1. O vacancy in the vicinity of the a-InGaZn$_{4}$O$_{7}$/a-HfO$_{2}$ interface, d$_{int}$ = 5.4 Å (in a-HfO$_{2}$, from interface #1): DFT-HSE06 (remark: one site in one model; shallow levels aren't counted; the defect moves or rebonds away from this site; a lower structure may be missing) stable charge state across the a-InGaZn$_{4}$O$_{7}$ band gap 2 e
2. substitutional Ga on an Al site near the amorphous Al$_{2}$O$_{3}$/amorphous InGaZn$_{4}$O$_{7}$ interface, a-Al$_{2}$O$_{3}$ side, 0.9 Å from interface 1, site with 4 O nearest neighbors: DFT-HSE06 (remark: one site in one model; shallow levels aren't counted) stable charge state across the a-InGaZn$_{4}$O$_{7}$ band gap 0.00 e